gas-phase abstraction reaction of CoCl2 with SiCl3 to give CoCl and SiCl4 by ωB97X-D3(BJ) => Hirshfeld charge on the Co in the first product 0.31 e, Si-Cl distance (new bond in the second product) 2.02 Å, Si-Cl Mayer bond order (new bond in the second product) 1.25, Hirshfeld charge on the Si in the second product 0.34 e